Computed values

PBE gives V3MoCo4Si4 (space group No. 215) a formation energy referenced to the F-43m phases of VCoSi and MoCoSi of -9.077 meV/atom.